{"compound": "Ge_2O≡Ge• dangling bond with added SH, near the HfO₂/Ge(001) interface", "system": "0.3 Å into the Ge from interface 2, the lower (001) face of Ge against HfO2", "method": "DFT-r2SCAN", "remark": "one site in one model; the site was built around H, so may be tight; a lower structure may be missing; a nearby site is lower; a lower state of another sort isn't counted; not checked against measurements", "binding energy (positive if bound) relative to a free SH radical (charge 0 before and after) [eV]": 1.55, "binding energy (positive if bound) relative to a free SH radical (Fermi level at the VBM of Ge) [eV]": 1.40, "binding energy (positive if bound) relative to a free SH radical (Fermi level at mid-gap of Ge) [eV]": 1.27, "binding energy (positive if bound) relative to a free SH radical (Fermi level at the CBM of Ge) [eV]": 1.14}